- loss of one O atom from adsorbed CH2C(C)C(C)CH2O to the Ru(0001) surface, leaving CH2C(C)C(C)CH2* and O*: optB88-vdW//rev-vdW-DF2 (remark: not checked against measurements) reaction energy (each species adsorbed separately) -1.19 eV
- a-Si3N4 with 4.3 NH2/nm² and 4.3 NH/nm², reaction [C2H3O2]* + WF6 → F* + [C2H3O2]WF5 at a full inhibitor layer of acetic acid (bound by AcOH + NH2* → C2H3O2* + NH3; 4.3 per nm²), A = 1.16 nm² per cell: rev-vdW-DF2//r2SCAN+rVV10 (remark: not checked against measurements; its edge-sharing tetrahedra may be unusually reactive; one patch of a glass that a learned potential made; the by-product is still bonded; the slab has a lower form) reaction energy (from the separated reactants to an intermediate that still holds the by-product) 0.91 eV
- the reaction N(CH3)3* → CH3N(CH2)CH3* + H* on Mo(110): rev-vdW-DF2 (remark: not checked against measurements) reaction energy (each species adsorbed separately) -0.74 eV
- amorphous SiO2 with 4.1 OH per nm², reaction O-H* + Ru(dmbd)(CO)3 → O-Ru(CO)3(dmbd·H)* (Ru(dmbd)(CO)3 = tricarbonyl(2,3-dimethylbutadiene)ruthenium) at a full inhibitor layer of butylphosphonic acid (bound by BuPO3H2 + OH* → PC4H10O3* + H2O; 3.4 per nm²), less one molecule per cell,, 1.45 nm² cell: HSE06-D3(BJ)//r2SCAN+rVV10 (remark: not checked against measurements; one patch of a glass that a learned potential made; the slab has a lower form) reaction energy (from the separated reactants to the adsorbed products) 0.36 eV
- (2×1) Si(100) with F on every dimer atom, one each, etch step (*Ge)2SiF2 + F2(g) → (*Ge)SiF3 + *GeF (F2 breaking the Si-Ge back bond; once the site has reacted with 1 F2; Ge in place of three of the site's Si neighbours), surface area of 1.18 nm² per cell: ωB97M-V//r2SCAN+rVV10 (remark: not checked against measurements) reaction energy (from the separated reactants to the product, at the best site found) -7.28 eV
- otherwise adsorbate-free Si(001)-(2×1) capped by one monolayer of Ge, reaction SiHCl2* → SiCl2* + H* (decomposition of an adsorbed fragment; the group's H moves to a surface Ge atom that is two bonds from its site, and its Si atom bonds to a surface Ge atom that is three or more bonds from its site) at the two atoms of one dimer (Ge-SiHCl2 and Ge-H), A = 2.36 nm² per surface cell: rev-vdW-DF2//r2SCAN+rVV10 (remark: not checked against measurements; a bare dimer is flat rather than buckled in some state) reaction energy 1.48 eV, reaction energy (to the product, at the best site found) -0.23 eV
- amorphous HfO2 surface bearing 6.7 OH groups per nm², reaction OH* + Si(nBu)(OH)3 → C4H11O3Si* + H2O (Si(nBu)(OH)3 = butyltrihydroxysilane), A = 1.19 nm² per cell: optB88-vdW//r2SCAN+rVV10 (remark: not checked against measurements; one patch of a glass that a learned potential made) reaction energy (from the separated reactants to the adsorbed products) -2.03 eV, reaction energy (from the separated reactants to the separated products) -1.02 eV, desorption energy of the gaseous product 1.00 eV
- the reaction Rh(hfac)(CO)* → Rh(hfac)* + CO* on Rh(111), hfac: hexafluoroacetylacetonate: rev-vdW-DF2 (remark: this method puts whole depositions too far uphill) reaction energy (each species adsorbed separately) 0.26 eV
- the reaction Ir(acac)* + O* → Ir(CH3C(O)CC(CH3)O)* + OH* on Ir(111), acac: acetylacetonate: r2SCAN+rVV10//rev-vdW-DF2 (remark: this method puts whole depositions too far uphill) reaction energy (each species adsorbed separately) 0.04 eV
- elementary step AlH(N(CH3)3)* → AlH* + N(CH3)3* over the Al/Sc-terminated Al3Sc(111) slab: RPBE//rev-vdW-DF2 (remark: this method puts whole depositions too far uphill) reaction energy (each species adsorbed separately) 0.07 eV
- the reaction SiClI3* → SiClI2* + I* on Si-terminated hexagonal MoSi2(10-11): optB88-vdW//rev-vdW-DF2 (remark: not checked against measurements; the surface itself rearranges) reaction energy (each species adsorbed separately) -1.35 eV
- surface reaction pentane-2,4-dionate(a) → CH3C(O)CHC(CH2)O(a) + H(a) over Al/Ir-terminated IrAl(110), acac: acetylacetonate: RPBE//rev-vdW-DF2 (remark: not checked against measurements) reaction energy (each species adsorbed separately) -0.39 eV
- I atom transfer from adsorbed SiICH2CHCH2 to the Si-terminated NiSi2(111) surface, leaving SiCH2CHCH2*: r2SCAN+rVV10//rev-vdW-DF2 (remark: not checked against measurements) reaction energy (each species adsorbed separately) -0.05 eV
- elementary step O2* → 2O* on the Cu(111) surface: optB88-vdW//rev-vdW-DF2 (remark: not checked against measurements) reaction energy (each species adsorbed separately) -2.51 eV
- elementary step SiClCH2CHCH2* → CH2CHCH2* + SiCl* on Ni-terminated δ-phase Ni2Si(100) (b < a < c setting): rev-vdW-DF2 (remark: not checked against measurements) reaction energy (each species adsorbed separately) 0.14 eV
- monoclinic ZrO2(-111), hydroxylated (4.5 bridging OH per nm²), reaction Ru(EtCp)2 → Ru(EtCp)* + EtCp* (Ru(EtCp)2 = bis(ethylcyclopentadienyl)ruthenium), A = 1.33 nm² per cell: r2SCAN+rVV10 (remark: not checked against measurements) reaction energy (from the separated reactants to the adsorbed products) 0.83 eV
- CCHCHC* → CHCHC* + C* on the Si-terminated C49-TiSi2(021) surface (a < c < b): r2SCAN+rVV10//rev-vdW-DF2 (remark: not checked against measurements) reaction energy (each species adsorbed separately) -0.46 eV
- amorphous TiO2 surface bearing 4.1 OH groups per nm², reaction O-[C6H11]* + MoCl5 → O-MoCl4* + [C6H11]Cl at a full inhibitor layer of 3-hexyne (bound by hexyne + H* → C6H11*; 2.7 per nm²), less one molecule per cell,, A = 1.46 nm² per cell: r2SCAN+rVV10 (remark: not checked against measurements; one patch of a glass that a learned potential made; the separated products may be too high) reaction energy (from the separated reactants to the separated products) -0.62 eV